Simulation summary

r2SCAN+rVV10 gives Ge4SiSe6 (Cc) a net spin moment of 0.0 μ_B/atom.

DFT-r2SCAN gives SrAu2Ga (Pnma) a net spin moment of 0.0 μ_B/atom.

DFT-r2SCAN gives PdAs2 (Pa-3) a net spin moment of 0.0 μ_B/atom.

DFT-r2SCAN gives Ga2GeO5 (Pnnm) a net spin moment of 0.0 μ_B/atom.